DFT results

crystal; symmetry; system; theory; result
HfZrV₄Mo₂C₆; No. 6; on the lattice of HfZrTa4Mo2C6; r2SCAN; "nearest-neighbor distance averaged over all atoms 2.151 Å; mean distance between the vanadium site and the 3 closest atoms 2.077 Å"
Mn2NiO8; P-3; spins 120° spiral; rev-vdW-DF2; nearest-neighbor distance averaged over all atoms 1.649 Å